First-principles data

Ta4Te4V [Pbam]; r2SCAN+rVV10; sizes of spin moments (with spin-orbit coupling, V) 0.24 μB; net spin moment (with spin-orbit coupling) 0.36 μB per formula unit
AmNaO6SrW [Cm]; r²SCAN; sizes of spin moments (with spin-orbit coupling, Am) 5.25 μB; net spin moment (with spin-orbit coupling) 5.84 μB per formula unit
GdHgRbTe3 [Cmcm]; r2SCAN+rVV10; sizes of spin moments (with spin-orbit coupling, Gd) 7.00 μB
Cl6Na2RbU [R3]; r2SCAN+U; sizes of spin moments (with spin-orbit coupling, U) 2.62 μB; net spin moment (with spin-orbit coupling) 2.90 μB per formula unit
Bi2MnPd8 [Immm]; r²SCAN; sizes of spin moments (with spin-orbit coupling, Mn) 4.25 μB
Ba2PtO4 [I4/mmm]; r²SCAN; sizes of spin moments (with spin-orbit coupling, Pt) 0.00 μB; net spin moment (with spin-orbit coupling) 0.00 μB per formula unit
FeIr3Rh12 [P4/mmm]; r²SCAN; sizes of spin moments (with spin-orbit coupling, Fe) 3.39 μB
CrPt6Sn [P4/mmm]; r²SCAN; sizes of spin moments (with spin-orbit coupling, Cr) 3.17 μB; net spin moment (with spin-orbit coupling) 3.14 μB per formula unit
C2H12Cl4N4O2OsS2 [P-4]; r2SCAN+rVV10; sizes of spin moments (with spin-orbit coupling, Os) 0.97 μB
CoSe3TlZr [P2_1/m]; r2SCAN+rVV10; sizes of spin moments (with spin-orbit coupling, Co) 1.82 μB
Ca3IrO6 [P2_1/c]; r²SCAN; sizes of spin moments (with spin-orbit coupling, Ir) 1.10 μB; sizes of spin moments (with spin-orbit coupling, O) 0.16 μB
bismuth ferrite [R-3c]; r2SCAN+U; sizes of spin moments (with spin-orbit coupling, Fe) 3.94 μB
KNpTaO6 [Imma]; r2SCAN+U; sizes of spin moments (with spin-orbit coupling, Np) 0.97 μB
GdLiPbSe3 [C2/m]; r2SCAN+rVV10; sizes of spin moments (with spin-orbit coupling, Gd) 6.96 μB
BaBr6PuRb [P-31c]; r2SCAN+U; sizes of spin moments (with spin-orbit coupling, Pu) 4.65 μB; net spin moment (with spin-orbit coupling) 4.86 μB per formula unit
CeN6Pu2U3 [C2/m]; r²SCAN; sizes of spin moments (with spin-orbit coupling, Ce) 0.48 μB; sizes of spin moments (with spin-orbit coupling, Pu) 4.14 μB; net spin moment (with spin-orbit coupling) 3.79 μB per formula unit
Ge2ScTa2Y [P4mm]; r²SCAN; sizes of spin moments (with spin-orbit coupling, Y) 0.17 μB; sizes of spin moments (with spin-orbit coupling, Sc) 0.33 μB; net spin moment (with spin-orbit coupling) 1.26 μB per formula unit
Ba2MnO6Ta [Pnma]; r2SCAN+U; sizes of spin moments (with spin-orbit coupling, Mn) 3.38 μB
MnPd6Sn [P4/mmm]; r²SCAN; sizes of spin moments (with spin-orbit coupling, Mn) 4.18 μB; net spin moment (with spin-orbit coupling) 4.60 μB per formula unit
Au2MnPd5 [I4/mmm]; r²SCAN; sizes of spin moments (with spin-orbit coupling, Mn) 4.31 μB
Hf3Zr3FeAl2 [P-62m]; r²SCAN; sizes of spin moments (with spin-orbit coupling, Fe) 1.34 μB
Eu2BiInO7 [Imma]; r²SCAN; sizes of spin moments (with spin-orbit coupling, Eu) 5.97 μB; net spin moment (with spin-orbit coupling) 11.95 μB per formula unit
Li2PaF6 [P-31m]; r²SCAN; sizes of spin moments (with spin-orbit coupling, Pa) 0.75 μB; net spin moment (with spin-orbit coupling) 0.95 μB per formula unit
O3PuSc [Pnma]; r2SCAN+U; sizes of spin moments (with spin-orbit coupling, Pu) 4.21 μB
ZrNiAuAl [P63mc]; r²SCAN; sizes of spin moments (with spin-orbit coupling, Ni) 0.16 μB; net spin moment (with spin-orbit coupling) 0.25 μB per formula unit
KLiNp2Se4 [Cmcm]; r2SCAN+rVV10; sizes of spin moments (with spin-orbit coupling, Np) 3.59 μB
AgBa2O6Pt [I4/m]; r²SCAN; sizes of spin moments (with spin-orbit coupling, Ag) 0.33 μB; sizes of spin moments (with spin-orbit coupling, Pt) 0.57 μB; sizes of spin moments (with spin-orbit coupling, O) 0.23 μB; net spin moment (with spin-orbit coupling) 2.63 μB per formula unit
Nb6Ni6Ta [R-3m]; r²SCAN; sizes of spin moments (with spin-orbit coupling, Ni) 0.23 μB; net spin moment (with spin-orbit coupling) 1.60 μB per formula unit
HgI6Nb [C2/m]; r2SCAN+rVV10; sizes of spin moments (with spin-orbit coupling, Nb) 0.64 μB
O10PaPu4 [I4/m]; r2SCAN+U; sizes of spin moments (with spin-orbit coupling, Pu) 3.69 μB; net spin moment (with spin-orbit coupling) 16.39 μB per formula unit
2H-NbTe2 [P63/mmc]; r2SCAN+rVV10; sizes of spin moments (with spin-orbit coupling, Nb) 0.52 μB
CeF6Fr2Tl [Fm-3m]; r2SCAN+U; sizes of spin moments (with spin-orbit coupling, Ce) 0.92 μB; net spin moment (with spin-orbit coupling) 0.99 μB per formula unit